Calculated properties

* intermetallic TiMoRu₂ [P4/mmm]: PBEsol min. optical phonon freq. at Γ (imag. as negative) 133.9 cm^-1
* SiGe5N8 [Pm], +1.5% biaxial strain in the (010) plane: PET-OMat-S (machine-learned potential) V/N 12.6 A^3/atom
* bct Sn [I4/mmm]: PBEsol average DOS within approximately ±0.4 eV of the Fermi level 0.544 states/eV per atom, max. Γ phonon freq. (computed cell) 99.41 cm^-1
* intermetallic Au₂GaAl₃ [Pmmm]: PBE average DOS within approximately ±0.2 eV of the Fermi level 0.390 states/eV per atom
* germanium selenide, 2D form, in-plane strain: -2%, biaxial: PBE computed band gap 0.80 eV
* HfZr₂Se₅Te, 2D form: rev-vdW-DF2 E_vac − E_F 5.19 eV
* SnSi₃O₈ [C2/m], ordered, space group Cm: SevenNet-0+D3(BJ) (machine-learned potential) energy relative to the ordered P2/m structure 1.133 meV per atom
* hafnium zirconium selenide Hf₃ZrSe₈ [P1̄]: r²SCAN+rVV10 electron effective mass m* 0.49 m0
* intermetallic CsBi [P2₁/c], [001], [010] shear strain component = +4.5%: PBE energy relative to the unstrained structure 1.619 meV per atom, shear stress component 0.224 GPa
* hafnium aluminum carbide Hf₃Al₃C₅ [P6₃/mmc]: PET-OMat-S (machine-learned potential) V/N 12.0 A^3/atom
* intermetallic Fe₂CoPt₅ [P4/mmm]: EAM (force field) polycrystalline shear modulus in the Voigt-Reuss-Hill approximation 70.69 GPa, Young's modulus (Voigt–Reuss–Hill average) 193.8 GPa, c11 363.0 GPa, c12 171.9 GPa, c13 220.6 GPa, c33 299.4 GPa
* intermetallic Mn₂Fe₃Ni₇ [Fmmm], +0.5% biaxial strain parallel to (001): MEAM (force field) energy relative to the unstrained structure 0.571 meV per atom, mean in-plane stress (negative in compression) 1.603 GPa
* Ge₃Si [P6̄m2]: LDA V/N 21.8 A^3/atom
* intermetallic FeCo₃ [P4/mmm]: PBEsol c-axis unscreened plasma energy 6.192 eV, orientation-averaged ρλ product 5.563 10⁻¹⁶ Ω m², ρλ perpendicular to the c-axis 5.075 10⁻¹⁶ Ω m², (ρλ)_c 6.889 10⁻¹⁶ Ω m²
* NiClI, sheet, -0.5% biaxial strain in its plane: SevenNet-0 (machine-learned potential) energy relative to the unstrained structure 0.381 meV per atom, average in-plane stress (tensile positive) -0.308 N/m
* CaGe2 [P-3m1]: MACE-MPA-0 (machine-learned potential) B_0 52 GPa